DFT results

Within r2SCAN on HSE06 geometries, a hafnium atom occupying an aluminum lattice site next to a zirconium atom occupying an aluminum lattice site in corundum (alumina) (charge +1, spin 1/2, about C3 symmetry, nucleus: O with 3 Al at 1.85 to 2.01 Å and 1 Hf at 2.00 Å, 4.04 Å from the atom with the most spin, mean of 3 alike) is found to have a net spin on the atom (in its Voronoi cell) of 0.015 electrons.
Within PBEsol on HSE06 geometries, Sc on Si's site next to interstitial F in 4H-SiC (P63mc) (4H polytype, charge +1, spin 1/2, on the quasi-cubic site of Si, about Cs symmetry, nucleus: F with 1 C at 1.45 Å and 1 Sc at 1.88 Å, part of the defect, 2.48 Å from the atom with the most spin) is found to have a net spin on the atom (in its Voronoi cell) of 0.018 electrons.
Within hybrid DFT (HSE06), a nitrogen atom occupying an oxygen lattice site next to an interstitial lithium atom in α-quartz silica (P3₂21) (charge -1, spin 1/2, about C1 symmetry, nucleus: Si with 4 O at 1.60 to 1.62 Å, 3.14 Å from the atom with the most spin) (remark: this charge is never the stable one) is found to have a net spin on the atom (in its Voronoi cell) of 0.007 electrons, a net s spin on the atom (in its PAW sphere) of 0.003 electrons, a net p spin on the atom (in its PAW sphere) of 0.003 electrons and a net d spin on the atom (in its PAW sphere) of 0.001 electrons.
Within r2SCAN on HSE06 geometries, a mercury atom occupying a tin lattice site in tetragonal rutile tin dioxide (charge +1, spin 1/2, about C2h symmetry, nucleus: Hg with 6 O at 2.04 to 2.21 Å, part of the defect, 2.21 Å from the atom with the most spin) is found to have a net spin on the atom (in its Voronoi cell) of 0.170 electrons.
Within DD-PBE0 on HSE06 geometries, a gold substitutional next to a bismuth substitutional in silicon (Si) (charge +1, spin 3/2, about C3v symmetry, nucleus: Si with 4 Si at 2.34 to 2.36 Å, 6.4 Å from the atom with the most spin, mean of 3 alike) (remark: the ground state is unsure) is found to have a net spin on the atom (in its Voronoi cell) of 0.028 electrons.
A nitrogen atom occupying an oxygen lattice site next to an yttrium monovacancy in C-type yttrium oxide (charge -1, spin 1/2, on the Y site with 6 O at a mean 2.28 Å, about C1 symmetry, nucleus: Y with 5 O at 2.21 to 2.34 Å and 1 N at 2.55 Å, 2.55 Å from the atom with the most spin) was studied in r2SCAN on HSE06 geometries (remark: this charge is never the stable one), where its net spin on the atom (in its Voronoi cell) equals 0.000 electrons.
A cadmium atom occupying a gallium lattice site in β-gallium oxide (C2/m) (charge +1, spin 1, on the Ga site with 6 O at a mean 2.00 Å, about Cs symmetry, nucleus: Cd with 6 O at 2.06 to 2.20 Å, part of the defect, 2.17 Å from the atom with the most spin) was studied in DD-PBE0 on HSE06 geometries, where its net spin on the atom (in its Voronoi cell) equals 0.184 electrons.
Within DD-PBE0 on HSE06 geometries, an interstitial silver atom in m-hafnium oxide (charge 0, spin 1/2, about C1 symmetry, nucleus: Hf with 7 O at 2.03 to 2.30 Å, 4.36 Å from the atom with the most spin) (remark: this charge is never the stable one) is found to have a net spin on the atom (in its Voronoi cell) of 0.016 electrons.